First-principles data

formula & symmetry & system & functional & result \\
\hline
monoclinic lithium chromium titanium selenide Li2CrTiSe4 & P2/m, monoclinic & - & r²SCAN + spin-orbit coupling & magnetocrystalline anisotropy K 0.19 MJ/m³; MCA energy 0.089 meV per magnetic atom; magnetic anisotropy field HK 1.5 T; magnetic hardness parameter κ 1.58; upper bound on (BH)_max 19 kJ/m³ \\
KCr(SO4)2 & P-3 & at 300 K & r²SCAN+U & lattice thermal conductivity κL 2.5 W m⁻¹ K⁻¹; isotopically pure κph 2.5 W m⁻¹ K⁻¹; specific-heat-weighted anharmonic phonon linewidth in percent of frequency 2.8 \\
tetragonal silver chromium fluoride Ag2CrF6 & P4_2/mnm, tetragonal & - & DFT-r2SCAN & spin wave stiffness D 330 meV Å²; micromagnetic exchange constant 2.1 pJ/m \\
tetragonal Lu2OsPd intermetallic & P4/mmm, tetragonal & 189Os Mössbauer spectrum & DFT-r2SCAN & quadrupole coupling eQV_zz at the Os site 9.59 mm/s; electric field gradient Vzz at Os 13.5 ×10²¹ V/m²; Os quadrupolar asymmetry parameter ηQ 0.00 \\